First-principles data

G0W0@ωB97X-D3(BJ)//ωB97X-D3(BJ) predicts that gaseous IrF(CO)3 (name: tricarbonylfluoroiridium) (remark: not checked against measurements) has a vertical ionization energy from occupied level 7 (counted from the HOMO, degenerate levels as one) of 13.3 eV, a vertical ionization energy from occupied level 8 (counted from the HOMO, degenerate levels as one) of 15.7 eV, a vertical ionization energy from occupied level 9 (counted from the HOMO, degenerate levels as one) of 16.4 eV, a vertical ionization energy from occupied level 10 (counted from the HOMO, degenerate levels as one) of 17.3 eV, a vertical ionization energy from occupied level 11 (counted from the HOMO, degenerate levels as one) of 17.5 eV and a vertical ionization energy from occupied level 12 (counted from the HOMO, degenerate levels as one) of 18.3 eV.